DFT results

Formula & Symmetry & System & Functional & Remark & Result \\
\hline
BaRu$_{2}$SiP & I4mm, no. 107 & - & PET-OMat-S (machine-learned potential) & - & bulk modulus B 75 GPa \\
Rb$_{2}$CaHgF$_{6}$ & Fm$\bar{3}$m, no. 225 & - & r2SCAN meta-GGA & - & G$_{VRH}$ 19.68 GPa; Young's modulus (Voigt–Reuss–Hill average) 53.04 GPa; single-crystal elastic constant C11 102.7 GPa; single-crystal elastic constant C12 35.52 GPa; single-crystal elastic constant C44 13.55 GPa \\
Ru$_{4}$IrRhSi$_{2}$ & P$\bar{4}$m2, no. 115 & - & vdW-DF-cx & doubtful: it includes the strain energy of another functional's geometry & formation energy per atom -0.02 eV per atom \\
CrAl & Pm$\bar{3}$m, no. 221 & - & DFT (PBEsol) & not the ground state & bulk modulus B 140 GPa \\
Na2TaVS4 & P-6m2 & - & HSE06 hybrid DFT & - & unit-cell parameter a 3.317 Å; lattice constant c 14.11 Å; volumetric mass density 5.017 g/cm³; mean nearest-neighbour (NN) spacing 2.519 Å \\
Mn$_{2}$Fe$_{3}$Co$_{2}$ & Cm, no. 8 & - & HSE06 hybrid DFT & doubtful: it includes the strain energy of another functional's geometry & formation energy per atom 0.24 eV per atom \\
Ag$_{7}$Cu & R$\bar{3}$m, no. 166 & biaxially strained by -2% in the (0001) plane & PET-OMat-S (machine-learned potential) & - & atomic volume 16.8 Å^3/atom \\
HfTiNbSn & P4mm, no. 99 & biaxially strained by -1.6% in the (001) plane & DFT (PBEsol) & - & atomic volume 18.6 Å^3/atom \\
TiPt$_{3}$S$_{3}$Te$_{4}$Se & Cm, no. 8 & biaxially strained by +2.4% in the (100) plane & HSE06+D3(BJ) & - & electronic DOS in a window of about ±0.4 eV centered on the Fermi energy 0.189 states/eV per atom \\
LaMnPtGe$_{2}$ & I$\bar{4}$m2, no. 119 & biaxially strained by -2% in the (001) plane & DFT (PBEsol) & - & net magnetic moment μ 0.00 μ_B/atom \\
InGaS$_{2}$Se & Cmc2$_{1}$, no. 36 & - & B1WC & - & theoretical lowest direct bandgap 2.484 eV; median energy of optical excitations 6.286 eV \\
ordered NaBr$_{0.5}$I$_{0.5}$ & R$\bar{3}$m, no. 166 & P2/m site ordering, fraction of unlike pairs = 50% & HSE06 hybrid DFT & - & theoretical band-gap energy 4.35 eV \\
CsCl-type PdAl & - & biaxially strained by +0.8% in the (001) plane & DFT (PBEsol) & - & electronic DOS in a window of about ±0.2 eV centered on the Fermi energy 0.316 states/eV per atom; average v$_{F}$ 10.44 10⁵ m/s \\
MoMn$_{3}$B$_{4}$ & Pm, no. 6 & - & DFT (PBEsol) & - & formation energy per atom -0.50 eV per atom \\
ordered Cd$_{0.2}$Zn$_{0.8}$O & I4/mmm, no. 139 & +2% biaxial strain in (001), no Poisson relaxation & HSE06 hybrid DFT & - & theoretical lowest direct bandgap 2.782 eV \\
Ir7Sn & Fm-3m & - & HSE06 hybrid DFT & doubtful: the average over energy may be far from the value at the Fermi level itself, and can even change the other way & electronic DOS in a window of about ±0.2 eV centered on the Fermi energy 0.495 states/eV per atom \\